Q: What does r²SCAN+D3(BJ) give for a neutral vacancy on the tungsten sublattice (site 1 of 4) in W4S7Se (No. 156) (48 atoms per supercell) (remark: doubtful: the moment doesn't fit the electron count, so bands are partly filled on this k-mesh)?
A: The net spin moment of the cell is 1.291 μB and the largest spin moment on one atom is 0.102 μB.

Task: estimate the GGA-PBE result for a neutral nitrogen interstitial in willemite-II Si3N4 (28 atoms per supercell).
Answer: net spin moment of the cell 1 μB and largest spin moment on one atom 0.171 μB

Task: estimate the PW91 result for a neutral vacancy on the phosphorus sublattice in cristobalite-type BPO4 (30 atoms per supercell).
Answer: net spin moment of the cell 1 μB and largest spin moment on one atom 0.234 μB

Q: What does vdW-DF-C09 give for a lead substitutional on aluminum (site 2 of 2) in InGaAl2O6 (No. 146) (site fraction 1/8)?
A: The net spin moment of the cell is 0.926 μB and the largest spin moment on one atom is 0.247 μB.

Q: What does GGA-PBE give for a neutral phosphorus-on-selenium antisite defect (3-fold site) in a sheet of AgP2BiSe6 (30 atoms per supercell) (remark: doubtful)?
A: The net spin moment of the cell is 0.500 μB and the largest spin moment on one atom is 0.074 μB.

Q: What does LDA give for a neutral S interstitial in beta-HgS (F-43m) (32-atom cell) (remark: doubtful)?
A: The net spin moment of the cell is 0.243 μB and the largest spin moment on one atom is 0.076 μB.

Task: estimate the LDA result for a neutral selenium-on-tungsten antisite defect in WMoSe4 (No. 164) (36 atoms per supercell) (remark: doubtful).
Answer: net spin moment of the cell 0.009 μB

Task: estimate the GGA-PBEsol result for a magnesium substitutional on aluminum (site 3 of 3) in GaAl5N6 (No. 146) (site fraction 1/20) (remark: doubtful: the moment doesn't fit the electron count, so bands are partly filled on this k-mesh).
Answer: net spin moment of the cell 0.787 μB and largest spin moment on one atom 0.074 μB

Task: estimate the LDA result for a cadmium substitutional on aluminum in alpha-NaAlO2 (ε_biaxial = +1.2%, strain plane (0001) in the ordered-cell basis, doping level 1/7).
Answer: net spin moment of the cell 1 μB and largest spin moment on one atom 0.139 μB

Q: What does GGA-PBEsol give for a zirconium substitutional on scandium in wolframite-type ScTaO4 (site fraction 1/4) (remark: doubtful: the moment doesn't fit the electron count, so bands are partly filled on this k-mesh)?
A: The net spin moment of the cell is 0.827 μB and the largest spin moment on one atom is 0.071 μB.

Task: estimate the GGA-PBEsol result for a neutral vacancy on the tungsten sublattice in a sheet of WTe2 (36 atoms per supercell) (remark: doubtful).
Answer: net spin moment of the cell 2 μB

Task: estimate the vdW-DF2 result for a neutral vacancy on the zinc sublattice (site 4 of 5) in Zn5S3Se2 (No. 8) (30 atoms per supercell) (remark: doubtful: the moment doesn't fit the electron count, so bands are partly filled on this k-mesh).
Answer: net spin moment of the cell 0.665 μB and largest spin moment on one atom 0.145 μB

Q: What does GGA-PBEsol give for a tin substitutional on bismuth (site 2 of 3) in a sheet of Bi3SbTe6 (site fraction 1/6) (remark: doubtful: the moment doesn't fit the electron count, so bands are partly filled on this k-mesh)?
A: The net spin moment of the cell is 0.777 μB and the largest spin moment on one atom is 0.083 μB.

Q: What does GGA-PBEsol give for P substituting for Si (site 5 of 5) in Sn2GeSi5 (R3m) (1 in 20) (remark: doubtful)?
A: The net spin moment of the cell is 0.476 μB and the largest spin moment on one atom is 0.018 μB.

Q: What does r²SCAN give for a neutral vacancy on the indium sublattice in InAlAsP (No. 25) (32 atoms per supercell) (remark: doubtful: the moment doesn't fit the electron count, so bands are partly filled on this k-mesh)?
A: The net spin moment of the cell is 0.788 μB and the largest spin moment on one atom is 0.152 μB.

Q: What does GGA-PBEsol give for Al substituting for Mn in SrMnSbF (P4/nmm) (1 in 8) (remark: doubtful: the moment doesn't fit the electron count, so bands are partly filled on this k-mesh)?
A: The net spin moment of the cell is 4.219 μB and the largest spin moment on one atom is 3.554 μB.

Task: estimate the RPBE result for a neutral vacancy on the aluminum sublattice in Cu2GaAlO4 (No. 164) (32 atoms per supercell).
Answer: net spin moment of the cell 3 μB and largest spin moment on one atom 0.197 μB

Task: estimate the r²SCAN result for Bi substituting for Ge in GeSi2O6 (C2) (1 in 4).
Answer: net spin moment of the cell 1 μB and largest spin moment on one atom 0.158 μB

Task: estimate the LAK result for a neutral vacancy on the copper sublattice in CuCrO2 (No. 12) (32 atoms per supercell) (remark: doubtful).
Answer: net spin moment of the cell 0.301 μB and largest spin moment on one atom 2.820 μB

Q: What does PBE+D3(BJ) give for a neutral vacancy on the silicon sublattice (site 2 of 2) in GeSi3O8 (No. 65) (24 atoms per supercell) (remark: doubtful: the moment doesn't fit the electron count, so bands are partly filled on this k-mesh)?
A: The net spin moment of the cell is 3.083 μB and the largest spin moment on one atom is 0.491 μB.

Q: What does GGA-PBEsol give for neutral fluorine in an interstitial position in MgZnO2 (No. 166) (28 atoms per supercell)?
A: The net spin moment of the cell is 1 μB and the largest spin moment on one atom is 0.581 μB.

Q: What does GGA-PBE give for a hafnium substitutional on yttrium in YLuO3 (No. 156) (site fraction 1/6) (remark: doubtful)?
A: The net spin moment of the cell is 0.446 μB and the largest spin moment on one atom is 0.076 μB.

Q: What does r²SCAN give for a tin substitutional on bismuth in a sheet of Bi2Sb2S3Te3 (site fraction 1/4) (remark: doubtful: the moment doesn't fit the electron count, so bands are partly filled on this k-mesh)?
A: The net spin moment of the cell is 0.778 μB and the largest spin moment on one atom is 0.132 μB.

Task: estimate the GGA-PBE result for a neutral indium-on-phosphorus antisite defect (site 5 of 6) in InGa5P6 (No. 156) (36 atoms per supercell) (remark: doubtful).
Answer: net spin moment of the cell 0.135 μB and largest spin moment on one atom 0.019 μB

Task: estimate the r²SCAN+D3(BJ) result for an antimony substitutional on sulfur (site 3 of 4) in ZrSn3S8 (No. 12) (doped with 12.5% antimony) (remark: doubtful).
Answer: net spin moment of the cell 0.286 μB and largest spin moment on one atom 0.047 μB

Task: estimate the LDA result for an indium substitutional on silicon (site 8 of 12) in GeSi3 (No. 156) (site fraction 1/48) (remark: doubtful: the moment doesn't fit the electron count, so bands are partly filled on this k-mesh).
Answer: net spin moment of the cell 0.505 μB and largest spin moment on one atom 0.031 μB

Task: estimate the LDA result for a neutral F interstitial in Sc4AlInN6 (C2/m) (48-atom cell).
Answer: net spin moment of the cell 1 μB and largest spin moment on one atom 0.595 μB

Task: estimate the rev-vdW-DF2 result for a neutral B vacancy (site 1 of 2) in BN (P-6m2) (48-atom cell).
Answer: net spin moment of the cell 3 μB and largest spin moment on one atom 0.553 μB

Q: What does PBEsol+D3 give for a tin substitutional on gallium in InGaSeTe (No. 187) (ε_biaxial = -0.5%, strain plane (0001) in the ordered-cell basis, doping level 1/8) (remark: doubtful: the moment doesn't fit the electron count, so bands are partly filled on this k-mesh)?
A: The net spin moment of the cell is 0.589 μB and the largest spin moment on one atom is 0.120 μB.

Q: What does r²SCAN give for a neutral Cl vacancy (next to 4 K and 2 Na) in NaKCl2 (P4/mmm) (32-atom cell)?
A: The net spin moment of the cell is 1.004 μB and the largest spin moment on one atom is 0.013 μB.

Task: estimate the HSE06 result for a neutral vacancy on the indium sublattice in InSb (No. 156) (36 atoms per supercell) (remark: doubtful).
Answer: net spin moment of the cell 1 μB

Task: estimate the PBE+U result for a fluorine substitutional on oxygen in MnO (No. 166) (site fraction 1/14) (remark: doubtful).
Answer: net spin moment of the cell 0.000 μB and largest spin moment on one atom 4.522 μB